Simulation summary

[rev-vdW-DF2//r²SCAN+rVV10] amorphous HfO2 with 6.7 OH per 100 Å² of surface, HfCl4 adsorbed on a full inhibitor layer of ethanol (bound by EtOH + OH* → C2H5O* + H2O; 5.9 per nm²), lateral cell area: 1.19 nm² (remark: not checked against measurements; one patch of a glass that a learned potential made): molecular adsorption energy (negative if bound) = -0.48 eV